Computed values

DFT-r2SCAN gives the (010) surface of La2NiPtO6 in P21/c (11.3 Å film) an ionization energy of 5.49 eV.
r2SCAN+rVV10 gives monoclinic Fe2NiSe4 in C2/m (remark: doubtful) a calculated band gap of 0.00 eV.
DFT-r2SCAN gives Ag substituting for Mg in Ca2MgZn3 in P63/mmc (1 in 6) a density of states within about 0.4 eV of the Fermi level of 0.501 states/eV per atom.
PBEsol+DMFT predicts that triclinic Co2Ir3Ru in P-1 (remark: not the ground state) has a largest lasting moment of a d shell in the paramagnet of 0.501 μB, a largest instantaneous moment of a d shell of 1.577 μB and a mass enhancement of the quasiparticles of 1.486.